DFT results

| compound | symmetry | method | volume per atom [Å³ per atom] |
|---|---|---|---|
| rhombohedral tantalum niobium vanadium nitride (TaNb2VN4) | R3m, No. 160 | PET-OMat-S (machine-learned potential) | 11 |